formula  system  functional  remark  initial-state contribution to the In 1s binding energy shift from the average over In atoms in the defect-free film [eV]  change in the atom's initial-state In 1s binding energy on introducing the defect [eV]
a-InGaZnO4 (cooling rate 270 K/ps)  In atom (bonded to 5 O; to 6 O without the defect; 3.68 Å from the defect) at interstitial H (charge +1; as a hydroxyl; nearest metals Ga at 2.5 Å, In at 2.7 Å, Zn at 3.0 Å, In at 3.2 Å and Ga at 3.6 Å)  DFT-r2SCAN  not checked against measurements; a learned potential made the glass; without the cell's charged background, about 0.2 eV higher per unit of positive charge; with the core hole its sign may differ  0.19  0.23